## pyrite-type PtN2
r²SCAN, of the electrons alone results
refractive index n: 4.229
n_max − n_min: 0.000

## rhombohedral Mg3AlN3 [R3m]
r²SCAN, of the electrons alone, at long wavelengths results
refractive index n: 2.153
n_max − n_min: 0.102

## rhombohedral Rb3TbF6 [R3]
r²SCAN, of the electrons alone, at long wavelengths results
refractive index n: 1.406
n_max − n_min: 0.008

## orthorhombic Na2AgAlP2 [Ibam]
r²SCAN, of the electrons alone results
refractive index n: 2.751

## orthorhombic BaMg2Se3 [Cmc2_1]
r²SCAN, of the electrons alone, at long wavelengths results
refractive index n: 2.051
n_max − n_min: 0.018

## wulfenite (PbMoO4) [I41/a]
r²SCAN, of the electrons alone, at long wavelengths results
refractive index n: 2.242
n_max − n_min: 0.094
expt.: refractive index = 2.402 (wulfenite, tetragonal, at 671 nm), size of the birefringence = 0.121 (wulfenite, at 589 nm, uniaxial negative)

## cubic Rb2LiLaF6 [Fm-3m]
r²SCAN, of the electrons alone, at long wavelengths results
refractive index n: 1.479
n_max − n_min: 0.000

## alpha-LiGaO2 [R-3m]
r²SCAN, of the electrons alone, at long wavelengths results
refractive index n: 1.861
n_max − n_min: 0.147
expt.: LiGaO2 (Pna21): refractive index = 1.7617 (single crystal, at 620 nm, greatest principal value)

## tetragonal NaAlSi2O6 [P4_32_12]
r²SCAN, of the electrons alone, at long wavelengths results
refractive index n: 1.521
n_max − n_min: 0.007
expt.: NaAlSi2O6 (jadeite, C2/c): refractive index = 1.66 (at 589 nm, mean index), size of the birefringence = 0.02 (single crystal, at 589 nm)

## monoclinic NbSiO3(PO4) [P2_1]
r²SCAN, of the electrons alone, at long wavelengths results
refractive index n: 1.700
n_max − n_min: 0.012

## orthorhombic K3TaO4 [Pmn2_1]
r²SCAN, of the electrons alone, at long wavelengths results
refractive index n: 1.541
n_max − n_min: 0.014

## monoclinic NaInGe2O6 [C2/c]
r²SCAN, of the electrons alone, at long wavelengths results
refractive index n: 1.809
n_max − n_min: 0.007

## orthorhombic Ba2PN3 [Cmcm]
r²SCAN, of the electrons alone, at long wavelengths results
refractive index n: 2.334
n_max − n_min: 0.069

## Na2Sb(AsF6)F6 [R-3]
r²SCAN, of the electrons alone, at long wavelengths results
refractive index n: 1.364
n_max − n_min: 0.003

## cubic K2NbSbO6 [Fm-3m]
r²SCAN, of the electrons alone, at long wavelengths results
refractive index n: 2.115
n_max − n_min: 0.000

## Li2CaGeO4 [I-42m]
r²SCAN, of the electrons alone, at long wavelengths results
refractive index n: 1.767
n_max − n_min: 0.012

## LaTaON2 [I212121]
r²SCAN, of the electrons alone, at long wavelengths results
refractive index n: 3.062
n_max − n_min: 0.299

## tetrarooseveltite (BiAsO4)
r²SCAN, of the electrons alone, at long wavelengths results
refractive index n: 2.230
n_max − n_min: 0.037
expt.: refractive index = 2.2 (β, at 589 nm, only one index listed)

## KBO2 [R-3c]
r²SCAN, of the electrons alone, at long wavelengths results
refractive index n: 1.524
n_max − n_min: 0.103
expt.: refractive index = 1.45 (hexagonal, at 589 nm, along c)

## SmTaO4 [P21/c]
r²SCAN, of the electrons alone, at long wavelengths results
refractive index n: 2.155
n_max − n_min: 0.052

## AlWO4 [C2/m]
r²SCAN, of the electrons alone, at long wavelengths results
refractive index n: 2.298
n_max − n_min: 0.577

## trigonal Cs8Hf4AsF21 [P321]
r²SCAN, of the electrons alone results
refractive index n: 1.633
n_max − n_min: 0.224

## MgSiO3 [Pbcn]
r²SCAN, of the electrons alone, at long wavelengths results
refractive index n: 1.638
n_max − n_min: 0.004
expt.: size of the birefringence = 0.01 (protoenstatite, at 589 nm); MgSiO3 (clinoenstatite): refractive index = 1.66 (at 589 nm, single value)

## Bi2TeS2 [R3m]
r²SCAN, of the electrons alone, at long wavelengths results
refractive index n: 3.688
n_max − n_min: 1.137

## Nd2TiO2N2 [Cmce]
r²SCAN, of the electrons alone, at long wavelengths results
refractive index n: 2.935
n_max − n_min: 0.710

## PbMgSe2 [R-3m]
r²SCAN, of the electrons alone results
refractive index n: 3.050
n_max − n_min: 0.167

## orthorhombic SrNb2O6 [Pmc2_1]
r²SCAN, of the electrons alone, at long wavelengths results
refractive index n: 2.264
n_max − n_min: 0.086

## cubic Na3SbS4 [I-43m]
PBEsol, of the electrons alone, at long wavelengths results
refractive index n: 2.255
n_max − n_min: 0.000

## orthorhombic LuMgF5 [Pmma]
r²SCAN, of the electrons alone, at long wavelengths results
refractive index n: 1.444
n_max − n_min: 0.013

## orthorhombic Bi2HgSe2Cl4 [Pnnm]
PBEsol, of the electrons alone, at long wavelengths results
refractive index n: 2.642
n_max − n_min: 0.348

## ZrVO3(PO4) [P-1]
r²SCAN, of the electrons alone, at long wavelengths results
refractive index n: 1.759
n_max − n_min: 0.032

## orthorhombic TlCuHfSe3 [Cmcm]
r²SCAN, of the electrons alone, at long wavelengths results
refractive index n: 3.231
n_max − n_min: 0.478